DFT results

Ga2Cu2SeS3 (C2, No. 5), at 600 K by r2SCAN → lattice thermal conductivity along the a axis within a single 100 nm grain 2.3 W m⁻¹ K⁻¹, lattice contribution to the thermal conductivity along b within one grain of size 100 nm 2.0 W m⁻¹ K⁻¹, c-axis lattice thermal conductivity of a single 100 nm grain 2.2 W m⁻¹ K⁻¹
MnPtF6 (R-3), at 600 K by r2SCAN+U → lattice thermal conductivity along the a axis within a single 100 nm grain 2.3 W m⁻¹ K⁻¹, lattice contribution to the thermal conductivity along b within one grain of size 100 nm 2.3 W m⁻¹ K⁻¹, c-axis lattice thermal conductivity of a single 100 nm grain 3.4 W m⁻¹ K⁻¹
PbNa6O5 (I4mm, No. 107), at 300 K by r2SCAN → lattice thermal conductivity along the a axis within a single 100 nm grain 2.3 W m⁻¹ K⁻¹, lattice contribution to the thermal conductivity along b within one grain of size 100 nm 2.3 W m⁻¹ K⁻¹, c-axis lattice thermal conductivity of a single 100 nm grain 2.2 W m⁻¹ K⁻¹
Ti4Ba2O9F2 (C2/m, No. 12), at 300 K by r2SCAN → lattice thermal conductivity along the a axis within a single 100 nm grain 2.1 W m⁻¹ K⁻¹, lattice contribution to the thermal conductivity along b within one grain of size 100 nm 3.6 W m⁻¹ K⁻¹, c-axis lattice thermal conductivity of a single 100 nm grain 2.0 W m⁻¹ K⁻¹
MgBa3GeN4 (Pnna, No. 52), at 300 K by r2SCAN → lattice thermal conductivity along the a axis within a single 100 nm grain 1.5 W m⁻¹ K⁻¹, lattice contribution to the thermal conductivity along b within one grain of size 100 nm 2.4 W m⁻¹ K⁻¹, c-axis lattice thermal conductivity of a single 100 nm grain 1.3 W m⁻¹ K⁻¹
Hf2Ba3O5S2 (I4/mmm, No. 139), at 600 K by r2SCAN → lattice thermal conductivity along the a axis within a single 100 nm grain 2.5 W m⁻¹ K⁻¹, lattice contribution to the thermal conductivity along b within one grain of size 100 nm 2.5 W m⁻¹ K⁻¹, c-axis lattice thermal conductivity of a single 100 nm grain 0.88 W m⁻¹ K⁻¹
Ni4Zr3Sb2As2 (I-42m, No. 121), at 600 K by r2SCAN → lattice thermal conductivity along the a axis within a single 100 nm grain 2.7 W m⁻¹ K⁻¹, lattice contribution to the thermal conductivity along b within one grain of size 100 nm 2.7 W m⁻¹ K⁻¹, c-axis lattice thermal conductivity of a single 100 nm grain 2.5 W m⁻¹ K⁻¹
AgBiO2 (P21/m), at 300 K by r2SCAN+rVV10 → lattice thermal conductivity along the a axis within a single 100 nm grain 0.87 W m⁻¹ K⁻¹, lattice contribution to the thermal conductivity along b within one grain of size 100 nm 4.5 W m⁻¹ K⁻¹, c-axis lattice thermal conductivity of a single 100 nm grain 2.9 W m⁻¹ K⁻¹